Computed values

an O vacancy near the interface of SiO2 on Si0.75Ge0.25(001) strained to Si, 5.7 Å into the amorphous SiO2 from interface 1, total charge +1, reaction: Si-H-Si → Si-Si + H on a nearby anion by HISS + transition-state theory with a kT/h prefactor (remark: one path at one site in one model; not checked against measurements) => lg(k_f/s⁻¹), ZPE-corrected, at 125 °C -21.3, lg(k_f/s⁻¹), ZPE-corrected, at 400 °C -7.1
a-InGaZnO (In:Ga:Zn = 2:3:1), O atom (bonded to 1 In and 2 Ga; 3.72 Å from the defect) at interstitial H (charge -1; as a hydroxyl; nearest metals Ga at 2.3 Å, In at 2.7 Å, In at 2.8 Å, In at 3.1 Å and Ga at 3.2 Å) by DFT (r2SCAN) (remark: not checked against measurements; a learned potential made the glass; it may ionize in a larger cell; metals trap two of the electrons, and in HSE06 such forms are almost never as stable as charge +1; without the cell's charged background, about 0.2 eV higher per unit of positive charge; with the core hole its sign may differ) => initial-state O 1s core-level shift (CLS) from the mean O binding energy in the defect-free film 0.30 eV, initial-state O 1s core-level binding energy shift relative to the same atom in the defect-free structure 0.36 eV
the reaction Co(CO)3(NO)* → Co(CO)2(NO)* + CO* on Co/Si-terminated CoSi2(110) by r2SCAN+rVV10//rev-vdW-DF2 (remark: the same calculation in rev-vdW-DF2 missed its lab check; the barrier may be far too high, as the path may not begin at the reactant's lowest pose; it probably has a faster way to split; the saddle is mainly another motion than the bond's breaking) => TS energy vs. gas-phase reactant -2.24 eV
bare Cu(110), ordered monolayer of the phosphonic acid C8H19O3P (R-PO(OH)2 → RPO3H* + ½ H2, R = octyl), 3.19 molecules per nm², 2 per cell by BEEF-vdW on rev-vdW-DF2 geometries (remark: not checked against measurements; a thicker slab binds a little more weakly) => per-molecule reaction energy ΔE_r (from the uncoated surface and gaseous reactant, ΔE_r < 0 favorable) -1.80 eV
gaseous Zr(CF3)(OMe)3, name: trimethoxo(trifluoromethyl)zirconium by G0W0@ωB97X-D3(BJ)//ωB97X-D3(BJ) (remark: not checked against measurements) => IE of occupied level 7, numbered from the top with degenerate levels merged 15.5 eV, IE of occupied level 8, numbered from the top with degenerate levels merged 15.5 eV, IE of occupied level 9, numbered from the top with degenerate levels merged 15.7 eV, IE of occupied level 10, numbered from the top with degenerate levels merged 15.9 eV, IE of occupied level 11, numbered from the top with degenerate levels merged 15.9 eV, IE of occupied level 12, numbered from the top with degenerate levels merged 17.6 eV
zinc-blende InP, Na_In, charge -1, spin 1/2, about C3v symmetry, nucleus: P with 3 In at 2.55 to 2.56 Å and 1 Na at 2.79 Å, with the most spin by DD-PBE0 on HSE06 geometries => site spin magnetisation (Voronoi-cell integration) 0.570 electrons
Ni(Me-amd)2 adsorbed on Ni/Si-terminated NiSi(111) precovered with 2.6 N(CH3)2 per nm², 1.54 nm² cell, Me-amd: N,N'-dimethylacetamidinate by rev-vdW-DF2 (remark: this method missed its lab check on clean surfaces; the surface itself rearranges; a bond is so stretched that an adsorbate may be little more than its pieces; the layer rearranges into a higher form than its reference, and a lower one may exist) => adsorption energy, with more negative values meaning stronger binding -3.05 eV, adsorption energy penalty vs. the clean surface (positive = weaker binding) 1.82 eV
AlAs in F-43m, Zn interstitial at the As-core 90° Shockley partial dislocation, Burgers vector 1/6⟨112⟩, line along ⟨110⟩, glide plane (111), core structure: glide set, with the double-period reconstruction, one defect per 16.1 Å of line by HSE06 on r2SCAN geometries (remark: the same calculation in r2SCAN missed its lab check in Si; the core shifts or is rebuilt, so it depends on the defects' spacing; includes the potential of a charged line, which depends on the cell) => defect–dislocation interaction energy at E_F = E_g/2 above the VBM, attraction counted as positive, charge -2 at the core and +2 in bulk 1.87 eV
splitting of surface-bound AlI3 into surface-bound AlI2 and I on the Al/Ir-terminated (110) face of IrAl already carrying 9.8 adsorbed fluorine atoms per square nanometer, slab cell with a surface area of 1.02 nm² by rev-vdW-DF2 (remark: the layer has a lower arrangement that the search missed; the barrier may be too high, as the path starts above the reactants' lowest state; the saddle has no imaginary mode on a rigid slab; the surface itself rearranges; the layer rearranges into a higher form than its reference, and a lower one may exist; the search may have missed a lower arrangement of the layer; may include a further rebuilding of the surface) => Al-I bond length in the transition state (breaking bond) 3.21 Å, net Bader charge on the adsorbate in the activated complex 1.25 e, ZPE difference between transition state and initial state 0.01 eV
CdTe (F-43m) with P on 6.25% of the Te sites (9.0×10²⁰ cm⁻³), periodic array of neutral dopants, at the undoped r2SCAN+rVV10 lattice, site symmetry -43m by DFT (r2SCAN) (remark: not checked against measurements) => average P nearest-neighbor distance 2.514 Å, shift of P away from its nominal lattice site 0.00 Å, average first-shell distance around the replaced atom in the undoped lattice 2.822 Å
sixfold-coordinated site on GaF3(01-12), reaction Ga(C2H5)* + F* + C2H6(g) → Ga(C2H5)2* + HF(g) at a top Ga atom (originally bonded to 6 F), 2.01 nm² slab cell by rev-vdW-DF2//r2SCAN+rVV10 (remark: not checked against measurements; a state may be metastable) => ligand-uptake reaction energy 2.20 eV
cubic diamond (C), Ge_C–V_C pair, charge -1, spin 1/2, about C2h symmetry, nucleus: Ge with 6 C at 2.00 to 2.02 Å, part of the defect, 2.02 Å from the atom with the most spin by PBEsol on HSE06 geometries (remark: not a gapped ground state in this method) => ⁷³Ge quadrupolar coupling constant 19.5 MHz, site spin magnetisation (Voronoi-cell integration) 0.018 electrons
RhAl in Pm-3m, Mo diffusion by exchange with a vacancy, occupying the Al lattice site, associated with a missing Al atom by PBEsol on r2SCAN geometries (remark: the same calculation in r2SCAN missed its lab check) => diffusion activation energy at constant vacancy concentration 2.98 eV
attack of two HF molecules in water that cleaves the Ga–O bond of Ga(OH)2(H2O)-OGa(OH)2(H2O) (a molecular model of Ga2O3), microsolvated by 3 additional H2O, c(preassociated etchant) = 1 mol/L, entering ligand first adds to the metal center by ωB97M-V/SMD//B3LYP-D4 (remark: this method missed its lab check; includes the metal's uptake of water; the metal may hold too few waters; forms with a further bridge, which can be much lower, were left out) => ΔE_elec of the reactant complex vs. separated reactants -122.9 kJ/mol, ΔE_elec of TS1 (Ga-F formation) vs. separated reactants -103.9 kJ/mol, ΔE_elec of Int1 (incoming non-aqua ligand coordinated to the metal, bond not yet cleaved) relative to infinitely separated reactants -153.7 kJ/mol, E_el(TS2, Ga–F forming) − E_el(separated reactants) -131.4 kJ/mol
bare Ir(111), band of the antisymmetric C-H stretch of CH3 bonded to C (4 modes per cell) at the reacting site after the step ZnEt* → Zn* + Et* (earlier: ZnEt2 dissociates at its bond to Et), 1.0 nm² cell by rev-vdW-DF2 (remark: the product may have lower forms) => ⟨d⟩ of the stretching bonds 1.107 Å
a free-standing (100) film of 6 cation layers cut from polar orthorhombic (Pca21) Hf0.5Zr0.5O2, polar axis c, Hf and Zr in alternate planes, 1×2 cell, bare, doped with 2 In for Hf and 1 O vacancy per 51 Å² cell, dopants in the middle layers by r2SCAN on r2SCAN+rVV10 geometries (remark: not checked against measurements; the doped film is only metastable; includes a rearrangement of a face) => In solution energy with bixbyite In2O3 as the In source and monoclinic HfO2 as the sink 0.781 eV per In
Cl-substituted H/4H-SiC(0001) (one H atop each outermost Si, 9.2 H per nm² replaced), 0.98 nm² slab cell by rev-vdW-DF2//r2SCAN+rVV10 (remark: a rebuilt layer, which a real surface needn't reach; on the hexagonally stacked one of this polytype's two terraces; r2SCAN+rVV10 missed its lab check on level shifts) => shift of the vacuum level from the unmodified surface, relative to the potential deep in the slab 0.57 eV
Ni-for-Ti substitution at one site 4.2 Å below the TiN(100) surface by RPBE on rescaled rev-vdW-DF2 geometries (remark: the same calculation in rev-vdW-DF2 missed its lab check on pure metals) => E_sub (Ni replacing Ti, vs. solid Ti and FM solid Ni) 4.17 eV
clean Al(111), ordered monolayer of the carboxylic acid C5H10O2 (R-COOH → RCOO* + ½ H2, R = butyl), 3.63 × 10¹⁴ molecules/cm², 1 per cell by optB88-vdW on rev-vdW-DF2 geometries (remark: not checked against measurements; noisy by about 0.05 eV) => Φ_bare 4.23 eV
a-Ga2O3, O atom (bonded to 3 Ga; 3.12 Å from the defect) (the lower in coupling of 2 such) at an O vacancy (charge +2; the missing O was bonded to 3 Ga; nearest metals Ga at 1.7 Å, Ga at 2.0 Å, Ga at 2.8 Å, Ga at 3.3 Å and Ga at 3.3 Å) by LAK on r2SCAN geometries (remark: such values missed their lab check; a learned potential made the glass; includes a lasting rearrangement of the glass) => ¹⁷O quadrupole coupling constant (C_Q) 3.66 MHz
(101) face of α-cristobalite (SiO2) bearing 4.9 single silanols (≡Si–OH) per square nanometre, reaction O-AlCl(OH)* + H2O → O-Al(OH)2* + HCl (co-reactant's ligand exchange; following O-H* + AlCl3 → O-AlCl2* + HCl and then O-AlCl2* + H2O → O-AlCl(OH)* + HCl; the grafted Al is bonded to one O and one OH of the surface), A_cell = 1.63 nm² by transition-state theory on rev-vdW-DF2//r2SCAN+rVV10 (remark: r2SCAN+rVV10 missed its lab check on barriers; a higher saddle may lie on the way; the products lie above the transition state) => base-10 logarithm of the forward reaction rate constant (s⁻¹) from the adsorbed complex at 400 °C 5.5
low-density a-InGaZnO4 model with ρ = 5.24 g·cm⁻³, Ga atom (bonded to 4 O; 3.36 Å from the defect) at an O vacancy with one H 2.5 Å away (charge -1; as H on metal; the missing O was bonded to 1 In and 2 Zn; the metals nearest to the vacant site are Zn at 1.2 Å, In at 1.9 Å, Zn at 2.8 Å, Ga at 3.1 Å and Ga at 3.4 Å) by HSE06 on r2SCAN geometries (remark: such values missed their lab check; a learned potential made the glass; metals trap two of the electrons, and in HSE06 such forms are almost never as stable as charge +1) => ⁷¹Ga QCC (C_Q) 7.6 MHz
bond scission of adsorbed CH3NN that gives CH2NN* and H* on platinum (111) by r2SCAN+rVV10//rev-vdW-DF2 (remark: the same calculation in rev-vdW-DF2 missed its lab check) => barrier height from the adsorbed reactant to the transition state 1.04 eV
a-InGaZnO (In:Ga:Zn = 4:1:1), O atom (bonded to 4 In; 3.30 Å from the defect) at an O vacancy (charge +2; the missing O was bonded to 3 In and 2 Zn; nearest metals In at 2.3 Å, Zn at 2.5 Å, In at 2.5 Å, Zn at 2.5 Å and In at 2.6 Å) by DFT (r2SCAN) (remark: not checked against measurements; a learned potential made the glass; includes a lasting rearrangement of the glass; without the cell's charged background, about 0.2 eV higher per unit of positive charge; with the core hole its sign may differ) => initial-state O 1s core-level shift (CLS) from the mean O binding energy in the defect-free film -0.25 eV, initial-state O 1s core-level binding energy shift relative to the same atom in the defect-free structure -0.08 eV